First-principles data

MACE-MPA-0 (machine-learned potential) run on Hf₄TiBN₄ [I4/m] (remark: without LO-TO splitting) finished: top optical phonon = 605 cm⁻¹
PET-OMat-S (machine-learned potential) run on CrPd₁₂ [Im3̄] (remark: not the ground state; without LO-TO splitting) finished: top optical phonon = 212 cm⁻¹
vdW-DF-cx run on NaNbTe2 [P-6m2] (remark: without LO-TO splitting) finished: top optical phonon = 260 cm⁻¹
DFT-HSE06 run on MgGa₆Al [P4/mmm] (remark: without LO-TO splitting) finished: top optical phonon = 227 cm⁻¹
PET-OMat-S (machine-learned potential) run on Mn6Pd5Ni [Immm] (remark: not the ground state; without LO-TO splitting) finished: top optical phonon = 220 cm⁻¹
MACE-MPA-0 (machine-learned potential) run on CaLaAu₂Pb₂ [P3̄m1] (remark: without LO-TO splitting) finished: top optical phonon = 161 cm⁻¹
MACE-MPA-0 (machine-learned potential) run on Pt₄BSi [C2/m] (remark: without LO-TO splitting) finished: top optical phonon = 452 cm⁻¹
PET-MAD-S 1.6 (machine-learned potential) run on ZrIrPb [P6̄2m] (remark: without LO-TO splitting) finished: top optical phonon = 182 cm⁻¹
PET-MAD-S 1.6 (machine-learned potential) run on Mo₆SnGa [P4/mmm] (remark: without LO-TO splitting) finished: top optical phonon = 251 cm⁻¹
MACE-MPA-0 (machine-learned potential) run on BaSi4O9 [C2] (remark: without LO-TO splitting) finished: top optical phonon = 989 cm⁻¹
PET-OMat-S (machine-learned potential) run on YIrH₆ [R3̄m] (remark: without LO-TO splitting) finished: top optical phonon = 2172 cm⁻¹
PET-MAD-S 1.6 (machine-learned potential) run on In2Ga4PSb5 [P3m1] (remark: without LO-TO splitting) finished: top optical phonon = 312 cm⁻¹
PET-OMAD-S (machine-learned potential) run on V2ZrTiSi4 [Pm] (remark: without LO-TO splitting) finished: top optical phonon = 478 cm⁻¹
MACE-MPA-0+D3(BJ) (machine-learned potential) run on Mg3Nb2O8 [C2/m] (remark: without LO-TO splitting) finished: top optical phonon = 806 cm⁻¹
DFT-PBEsol run on Sr₂Cu₂SnGe₃ [Amm2] (remark: without LO-TO splitting) finished: top optical phonon = 227 cm⁻¹
r²SCAN+D4 run on C18H4F4N4O4 [P-1] (remark: without LO-TO splitting) finished: top optical phonon = 3218 cm⁻¹
DFT-HSE06 run on RuCu₃Al₆ [P3m1] (remark: without LO-TO splitting) finished: top optical phonon = 393 cm⁻¹
SevenNet-l3i5 (machine-learned potential) run on Rb₄WO₅ [I4] (remark: without LO-TO splitting) finished: top optical phonon = 767 cm⁻¹
EAM (force field) run on Co2PtPd [P4/mmm] (remark: without LO-TO splitting) finished: top optical phonon = 254 cm⁻¹
PET-OMat-S (machine-learned potential) run on Ca₂MgSe₃ [Immm] (remark: without LO-TO splitting) finished: top optical phonon = 220 cm⁻¹
DFT-PBEsol run on NiCu₃Al [I4mm] (remark: without LO-TO splitting) finished: top optical phonon = 305 cm⁻¹
PET-OMAD-S (machine-learned potential) run on SrCd₃Au₄ [P3m1] (remark: without LO-TO splitting) finished: top optical phonon = 157 cm⁻¹
MACE-MPA-0 (machine-learned potential) run on CsMg₃CdAs₃ [Pmm2] (remark: without LO-TO splitting) finished: top optical phonon = 273 cm⁻¹
MACE-MPA-0 (machine-learned potential) run on Mg₂ZnHg₃O₆ [C2/m] (remark: without LO-TO splitting) finished: top optical phonon = 626 cm⁻¹